Q: What does r²SCAN give for rhombohedral intermetallic Sc$_4$Au$_3$Zn in R$\bar{3}$m, #166?
A: The wavelength (dip in reflectance) is 500 nm and the reflectance (dip in reflectance) is 33 %.

Task: estimate the r²SCAN result for rhombohedral intermetallic La$_3$AgZn$_8$ in R3m, #160.
Answer: absorption of a small sphere in water (400 to 700 nm) 14 μm²/μm³ and absorption of a small sphere in water (700 to 1350 nm) 3.5 μm²/μm³